Simulation summary

- Sc<sub>4</sub>CB (P2/m, No. 10): r2SCAN meta-GGA B-site bond length averaged over the 6 nearest neighbours 2.385 angstrom
- ScIn<sub>2</sub>BN<sub>4</sub> (C2/m, No. 12): r2SCAN meta-GGA B-site bond length averaged over the 6 nearest neighbours 2.092 angstrom